DFT results

scandium indium sulfide Sc2InS [R3m], +3.38% shear, axes [0001] and [1-100]; r²SCAN+rVV10; density of electronic states g(E) within roughly 0.2 eV on either side of the Fermi level: 0.509 states/eV per atom; average Fermi velocity: 3.821 10⁵ m/s
RuCoAl2 [P4/mmm]; PBEsol; ΔHf: -0.64 eV/atom
Sr2HgSn intermetallic [P4/mmm], P4/mmm ordering, 33% unlike pairs; r2SCAN (remark: doubtful); energy relative to the Fm-3m ordering: 88.24 meV atom⁻¹
NpCuSbO [P4/nmm]; PBEsol; calculated bandgap energy: 0.00 eV
CuSbSeTe [R-3m]; rev-vdW-DF2; ΔHf: -0.10 eV/atom
C2H6Se6 [P21/c], at 4 GPa; rVV10; average volume per atom: 14.8 Å³/atom
Ni2PdCuIn8 [P422]; PET-OMat-S (machine-learned potential) (remark: without LO-TO splitting); top zone-centre optical mode: 186 cm^-1
B2 ReAl, fixed MnAl cell; CHGNet 0.3.0 (machine-learned potential); isotropic shear modulus μ (Hill approximation): 91.09 GPa; E_Hill: 255.6 GPa; elastic modulus C11: 508.8 GPa; elastic modulus C12: 402.4 GPa; elastic modulus C44: 130.6 GPa; ν (Hill average): 0.403